First-principles data

- Cu2HgGeTe4 (Aem2): hybrid DFT (HSE06) (remark: doubtful: it includes the strain energy of another functional's geometry) ΔHf -0.16 eV/atom